Relaxed structures from a DFT study of F on O's site next to Nb on Zr's site in ZrO2 (P21/c); on the O site with 3 Zr at a mean 2.09 Å

They can include metastable forms, forms that only their symmetry keeps from distorting, and reference structures, such as a clean host or a free molecule. Many lattices were held, and may come from another functional. Learned potentials proposed many of the starting structures, and made any amorphous part.

A supercell with the defect (1 F, 1 Nb, 95 O and 47 Zr atoms, charge +1, net moment 1 μB), relaxed in HSE06:
144
Lattice="-4.2917 -10.4497 -5.2508 4.2917 -10.4497 5.2508 -11.1685 5.2249 5.2802" pbc="T T T"
Zr -3.39 -10.223 -3.737
O -4.951 -9.116 -2.759
O -4.49 -11.807 -2.51
O -4.501 -6.575 -2.498
O -2.624 -14.791 -1.827
O -7.769 -9.562 -1.834
O -2.625 -9.551 -1.843
O -2.624 -4.283 -1.839
Zr -6.06 -10.672 -1.524
Zr -6.089 -5.483 -1.524
Zr -3.809 -13.291 -1.082
Zr -8.979 -8.071 -1.087
Zr -3.814 -8.06 -1.095
O -2.092 -17.414 -0.805
O -7.253 -12.163 -0.785
O -2.104 -12.166 -0.786
O -7.269 -6.955 -0.775
O -12.435 -6.922 -0.762
O -2.111 -6.927 -0.779
O -0.197 -19.63 -0.142
O -5.377 -14.42 -0.112
O -0.226 -14.402 -0.122
O -10.546 -9.177 -0.103
O -5.375 -9.186 -0.12
O -0.228 -9.177 -0.122
O -10.538 -3.953 -0.102
O -5.403 -3.978 -0.12
O -0.258 -3.93 -0.122
O -4.923 -11.724 0.128
O -10.09 -6.498 0.142
O -4.934 -6.501 0.135
O -3.05 -13.964 0.8
O -8.202 -8.748 0.797
O -3.039 -8.738 0.796
O -13.354 -3.502 0.822
O -8.205 -3.517 0.805
O -3.048 -3.494 0.759
Zr -1.338 -18.07 1.099
Zr -6.491 -12.837 1.113
Zr -1.346 -12.841 1.097
Zr -11.655 -7.614 1.124
Zr -6.495 -7.62 1.117
Zr -1.332 -7.619 1.105
Zr -11.639 -2.384 1.134
Zr -6.511 -2.387 1.129
Zr -1.319 -2.428 1.159
Zr -4.255 -15.459 1.536
Zr 0.909 -15.45 1.522
Zr -9.398 -10.227 1.546
Zr -4.242 -10.229 1.532
Zr 0.914 -10.247 1.53
Zr -9.403 -5.006 1.546
Zr -4.237 -5.009 1.541
Zr 0.915 -5.01 1.526
Zr -4.244 0.209 1.535
O -2.544 -16.59 1.836
O -2.529 -11.343 1.841
O -2.532 -6.124 1.844
O -2.531 -0.92 1.817
O -7.692 -11.354 1.86
O -12.861 -6.124 1.857
O -7.698 -6.137 1.862
O -7.701 -0.9 1.862
O -0.684 -14.351 2.511
O -5.814 -14.331 2.516
O -10.969 -9.112 2.527
O -5.806 -9.106 2.515
O -0.61 -9.121 2.517
O -10.966 -3.882 2.529
O -5.806 -3.882 2.513
O -0.66 -3.88 2.512
O -5.812 1.335 2.518
O -5.363 -17.023 2.764
O -10.511 -11.804 2.766
O -5.354 -11.791 2.763
O -0.209 -11.822 2.76
O -10.526 -6.568 2.774
O -5.356 -6.564 2.764
O -0.205 -6.576 2.757
O -10.522 -1.338 2.781
O -5.365 -1.341 2.763
O -8.631 -14.762 3.424
O -3.488 -14.789 3.425
O -8.627 -9.539 3.431
O -3.472 -9.549 3.424
O -8.631 -4.317 3.432
O -3.469 -4.32 3.414
O -8.644 0.907 3.443
O 1.723 -9.622 3.452
Zr -6.925 -15.895 3.747
Zr -6.916 -10.665 3.743
Zr -1.777 -10.677 3.737
Zr -1.77 -5.463 3.742
Zr -6.924 -5.444 3.743
Zr -6.93 -0.217 3.747
Zr -12.072 -10.672 3.752
Zr -12.084 -5.442 3.751
Zr -12.089 -0.216 3.759
Zr 0.356 -13.347 4.139
Zr -9.803 -13.263 4.183
Zr -4.68 -13.289 4.165
Zr -9.829 -8.058 4.177
Zr -4.676 -8.059 4.166
Zr 0.488 -8.071 4.166
Zr -9.835 -2.838 4.177
Zr -4.673 -2.831 4.162
Zr -9.847 2.404 4.168
F 2.108 -12.131 4.441
O -2.964 -12.172 4.475
O -8.116 -12.144 4.5
O -8.138 -6.91 4.513
O -2.967 -6.94 4.478
O -8.129 -1.712 4.493
O -6.244 -9.174 5.149
O -1.085 -9.197 5.139
O -6.239 -3.953 5.153
O -11.061 3.986 5.338
O -10.942 -11.713 5.402
O -5.785 -11.716 5.399
O -0.634 -11.745 5.382
O -10.941 -6.49 5.412
O -5.788 -6.496 5.389
O -0.625 -6.517 5.38
O -10.945 -1.259 5.406
O -5.791 -1.266 5.389
O 1.245 -8.743 6.044
O -3.904 -3.509 6.046
O -9.061 -8.736 6.063
O -3.909 -8.74 6.057
O -9.058 -3.53 6.078
O -9.096 1.735 6.07
Zr -7.351 -7.612 6.378
Zr -2.197 -7.627 6.367
Zr -7.356 -2.384 6.362
Zr -5.113 -10.222 6.8
Zr -5.084 -5.011 6.781
O -8.559 -11.341 7.127
O -3.39 -6.123 7.098
O -8.547 -0.891 7.105
O -8.549 -6.147 7.195
O -6.679 -9.092 7.782
O -6.693 -3.901 7.797
O -6.193 -6.538 8.015
Nb -7.702 -5.329 8.926
